Al3Sc [Pm-3m, cubic], copper atom occupying an aluminum lattice site (Cu_Al) by RPBE (remark: not checked against measurements) → formation energy relative to that of Cu's most stable site (extreme Al-rich limit, where a native defect costs no energy) 0.00 eV, formation energy relative to that of Cu's most stable site (extreme Sc-rich limit, where a native defect costs no energy) 0.00 eV, formation energy relative to that of Cu's most stable site (chemical potentials midway between their two extremes) 0.00 eV
InGaZnO4 (amorphous, low density, 5.24 g/cm³), Zn atom (bonded to 4 O; 3.33 Å from the defect) at an O vacancy (charge +2; the missing O was bonded to 1 Ga and 2 Zn; nearest metals Zn at 1.9 Å, Zn at 2.0 Å, Ga at 2.2 Å, Zn at 3.3 Å and Ga at 3.5 Å) by DFT (r2SCAN) (remark: such values missed their lab check; a learned potential made the glass) → quadrupole coupling C_Q of ⁶⁷Zn -19.1 MHz, field-gradient asymmetry η 0.86
stepped silicon (001)-(2×1) surface, rebonded SB edge structure, all other surface sites capped by H, reaction Si2H6(g) → SiH3* + SiH3* (dissociative adsorption) at the two atoms of the upper terrace's last dimer (bare Si and bare Si), periodic surface cell, 4.73 nm² by rev-vdW-DF2//r²SCAN+rVV10 (remark: r2SCAN+rVV10 missed its lab check on barriers) → activation barrier (from the adsorbed state) 0.49 eV, transition-state energy (relative to the separated reactants) 0.14 eV, reverse barrier 2.52 eV, overall barrier (largest rise from any state to a later one) 0.49 eV
α-cristobalite SiO2(101) with 4.9 Q3 silanols (single Si-OH) per nm², reaction O-H* + B2H6 → O-B2H5* + H2 (first ligand exchange), periodic surface cell, 1.63 nm² by RPBE//r²SCAN+rVV10 (remark: not checked against measurements; other bonds change too) → reaction energy (from the separated reactants to the separated products) 0.49 eV, reaction energy (from the separated reactants to the adsorbed products, before desorption) 0.43 eV, desorption energy of the gaseous product 0.06 eV
F-43m 3C-SiC with Sb impurities filling 3.12% of the C sites (N_Sb = 1.5×10²¹ cm⁻³), periodic charge-neutral doping, pristine r2SCAN lattice constants, SOC not included by HSE06 on r²SCAN geometries (remark: this method missed its lab check) → optical effective mass of the electrons 0.350 m_e, unscreened plasma energy 2.44 eV
a-SiN:H ([H] = 20 at.%, cell composition Si44N62H26), reaction Si-N + HBr → Si-Br + H-N of one molecule with one Si-N bond, at one 1.79 Å bond picked for a low product and as typical, with the attacked Si bonded to 1 H and 3 N, and the leaving N to 1 H and 2 Si at angles of 109° and 136° to the bond by r²SCAN on r²SCAN+rVV10 geometries (remark: the same calculation in r2SCAN+rVV10 missed its lab check on reaction energies; the glass is a bond-switching model; the molecule falls apart with no barrier; includes a lasting rearrangement of the glass) → reaction energy (from the free gas and the empty glass, negative if favourable) -0.90 eV
c-In2O3, sodium atom occupying an indium lattice site (Na_In), charge -1, spin 1/2, on the In site with 6 O at a mean 2.18 Å, about C1 symmetry, nucleus: In with 6 O at 2.15 to 2.22 Å, 4.54 Å from the atom with the most spin by hybrid DFT (HSE06) (remark: this charge is never the stable one) → quadrupole coupling eQVzz/h of ¹¹⁵In 152 MHz, field-gradient asymmetry η 0.28, net spin on the atom (in its Voronoi cell) 0.000 electrons, net s spin on the atom (in its PAW sphere) -0.001 electrons, net d spin on the atom (in its PAW sphere) 0.001 electrons
single gas-phase pair of neutral F and Sc atoms, spin treatment: unrestricted, state: lowest found by scalar-relativistic CCSD(T) (remark: unlike r2SCAN's) → net number of unpaired spins (0.9 Å apart) 0.00, net number of unpaired spins (1 Å apart) 0.00
reaction CH3C(CH2)C(CH3)CH2O* → dmbd* + O* on Ru(10-15), dmbd: 2,3-dimethylbutadiene by optB88-vdW//rev-vdW-DF2 (remark: the same calculation in rev-vdW-DF2 missed its lab check) → activation barrier from the adsorbed reactant 0.74 eV
gas-phase reaction AsH2Me → AsH + CH4 by transition-state theory on PBE0-D3(BJ) (remark: not checked against measurements; the products need a change of spin) → log10 of the high-pressure rate constant in s⁻¹ (200 °C) -9.0, log10 of the high-pressure rate constant in s⁻¹ (300 °C) -5.0, log10 of the high-pressure rate constant in s⁻¹ (400 °C) -2.3
amorphous indium zinc oxide (In:Zn = 1:2 in atomic ratio) with interstitial hydrogen, number of atoms: 156, sample index: 6 by HISS + transition-state theory with r²SCAN prefactors (remark: a learned potential made the glass; the activation energy is too high, to judge by measurements; the highest saddle's energy is only estimated) → log10 of the defect's diffusivity in cm²/s (charge +1, at 100 °C) -18.1, log10 of the defect's diffusivity in cm²/s (charge +1, at 200 °C) -14.5, log10 of the defect's diffusivity in cm²/s (charge +1, at 300 °C) -12.0, log10 of the defect's diffusivity in cm²/s (charge +1, at 400 °C) -10.3
gas-phase reaction MoH(NMe2)3 → Mo(NMe2)2 + HNMe2 by ωB97M(2)//PBE0-D3(BJ) (remark: not checked against measurements; the saddle lies below the separated products; a ground state's spin is unsure; the products need a change of spin) → activation enthalpy at 298 K (one step) 165.5 kJ/mol
scission of COH* into CO* and H* on Si-terminated MnP-type RhSi(011) (cell axes ordered b < a < c) by harmonic transition-state theory on RPBE//rev-vdW-DF2 → log10 of the forward rate constant in s⁻¹ (200 °C) 9.7, log10 of the forward rate constant in s⁻¹ (300 °C) 10.3, log10 of the forward rate constant in s⁻¹ (400 °C) 10.7, log10 of the backward rate constant in s⁻¹ (300 °C, per site at unit coverages) -3.6
Cp-covered Si-terminated TaSi2(10-12), cell cross-section 1.53 nm^2 by rev-vdW-DF2 (remark: not checked against measurements) → mean formation energy per adsorbate (0.7 per nm², against CH4(g) and H2(g)) 5.19 eV, mean formation energy per adsorbate (1.3 per nm², against CH4(g) and H2(g)) 5.26 eV, mean formation energy per adsorbate (2.0 per nm², against CH4(g) and H2(g)) 5.34 eV, mean formation energy per adsorbate (2.6 per nm², against CH4(g) and H2(g)) 5.40 eV, mean formation energy per adsorbate (3.3 per nm², against CH4(g) and H2(g)) 5.53 eV, mean formation energy per adsorbate (3.9 per nm², against CH4(g) and H2(g)) 5.60 eV
surface reaction Mo(NH2)(OH)(ads) + H(ads) → Mo(NH2)(ads) + H2O(ads) on Mo/N-terminated β-Mo2N(001) by harmonic transition-state theory on RPBE//rev-vdW-DF2 (remark: a much lower path may exist) → log10 of the backward rate constant in s⁻¹ (300 °C, per site at unit coverages) 7.4
clean Mo(110), F atom (bonded to 3 Mo of the surface) of adsorbed atomic F, surface coverage 0.89 nm⁻² by RPBE ΔSCF on r²SCAN+rVV10 geometries (remark: not checked against measurements) → core-level F 1s binding-energy shift (relative to F bonded to H in gaseous HF, after adding the adsorbate-free surface's work function) -5.27 eV